compound & symmetry & case & theory & remark & surface formation energy [J/m²] \\
\hline
MnCr$_{2}$TaO$_{8}$ & Cmmm & (010) face, 9.6 Å slab & GGA-PBEsol & not the ground state & 0.83 \\
Mg$_{6}$Pt$_{2}$Ag & P-3m1 & (10-10) face, 4.0 Å slab & HSE06 & doubtful: it includes the strain energy of another functional's geometry & 0.90 \\
ScTiNi$_{2}$ & P4/mmm & (110) face, 4.3 Å slab & BEEF-vdW & doubtful: it includes the strain energy of another functional's geometry & 1.43 \\
CsTbS$_{2}$ & R-3m & (11-20) face, 6.1 Å slab & SevenNet-l3i5 (machine-learned potential) & - & 0.56 \\
LaPd$_{2}$Ga$_{2}$ & P4/nmm & (100) face, 6.6 Å slab & GGA-PBEsol & - & 1.22 \\
TiWCu & P4/nmm & (100) face, 4.7 Å slab & GGA-PBEsol & - & 2.94 \\
Ba$_{3}$SrCa$_{2}$ & P4/mmm & (110) face, 13.2 Å slab & HSE06 & doubtful: it includes the strain energy of another functional's geometry & 0.35 \\
RhZn$_{2}$Al$_{6}$ & P-62m & (10-10) face, 6.1 Å slab & GGA-PBEsol & - & 1.09 \\